Calculated properties

| Formula | Symmetry | Theory | Result |
|---|---|---|---|
| SnCdNaRbS4 | No. 82 | SCAN | volume 27.2 Å³ per atom |
| Cd5OTe4 | No. 119 | OFR2 | volume 29.4 Å³ per atom |
| SnZn3Te4 | No. 121 | SCAN0 | theoretical band gap 1.46 eV |
| RhKSe2 | No. 160 | DFT-HSE06 | theoretical band gap 1.79 eV |